Computed values

Task: estimate the MACE-MPA-0+D3(BJ) (machine-learned potential) result for Cs2SiGeH6 (space group Pm) (remark: doubtful: it relaxed to a cell whose proportions differ from the given one's by over 8%).
Answer: formation energy -0.2 eV/atom

Q: What does DFT (LDA) give for orthorhombic Si3Sn (space group Pmmn) (biaxial ε∥ = -1.5%, (010) plane) (remark: doubtful: the gap is so narrow that the bands may be crossed or inverted)?
A: The calculated Eg is 0.1 eV.